DFT results

Crystal  Symmetry  Functional  Result
Y2AlSb  Amm2  r²SCAN+rVV10  electric field gradient V_zz at Al -2.38 ×10²¹ V/m²; (V_xx − V_yy)/V_zz at the Al site 0.44; modulus of the aluminum nuclear quadrupole coupling e²Qq/h 8.45 MHz; highest nuclear quadrupole resonance frequency of aluminum 2.45 MHz; electric field gradient V_zz at Sb -7.64 ×10²¹ V/m²; (V_xx − V_yy)/V_zz at the Sb site 0.32
C13H8BrI2NO  P-1  r²SCAN+rVV10  electric field gradient V_zz at O 13.2 ×10²¹ V/m²; (V_xx − V_yy)/V_zz at the O site 0.32; modulus of the oxygen nuclear quadrupole coupling e²Qq/h 8.15 MHz; highest nuclear quadrupole resonance frequency of oxygen 2.40 MHz; electric field gradient V_zz at N -7.73 ×10²¹ V/m²; (V_xx − V_yy)/V_zz at the N site 0.01